DFT results

Ni3CuC (space group Pm-3m) by r2SCAN => interband contribution to ε2 at 0.5 eV 60, interband contribution to ε2 at 0.75 eV 76, interband contribution to ε2 at 1 eV 51, interband contribution to ε2 at 1.25 eV 30, interband contribution to ε2 at 1.5 eV 19, interband contribution to ε2 at 2 eV 18
VCoRhZn (space group P4mm) by r2SCAN => shortest V–Co bond length 2.48 Å, shortest Co–Zn bond length 2.53 Å, shortest V–Rh bond length 2.54 Å
C9H15BN8 (space group P-1, no. 2) by r2SCAN+rVV10 => energy spacing of the two uppermost valence bands 0.05 eV
CoTiF6 (space group R-3, no. 148) by HSE06 => computed Eg^dir 3.96 eV
NbV2Mo6 (space group P-1, no. 2) by r2SCAN => interband contribution to ε2 at 0.5 eV 71, interband contribution to ε2 at 0.75 eV 41, interband contribution to ε2 at 1 eV 39, interband contribution to ε2 at 1.25 eV 39, interband contribution to ε2 at 1.5 eV 35, interband contribution to ε2 at 2 eV 28
NiRu2Pt2 (space group I4/mmm, no. 139) by r2SCAN => Ni-site μ_spin magnitude (incl. SOC) 0.88 μ_B, Pt-site μ_spin magnitude (incl. SOC) 0.15 μ_B, net spin magnetisation including spin-orbit coupling 1.09 μB per formula unit
C24H8 (space group Cmc21) by r2SCAN+rVV10 shifted to the HSE06 gap => index of refraction along a at a wavelength of 589 nm 3.91, refractive index nb at 589 nm 2.35, real part of the refractive index for E ∥ c at 589 nm 3.82
KCo2CrCl8 (space group R-3) by r2SCAN+U+rVV10 => total magnetic moment per atom 0.25 μB/atom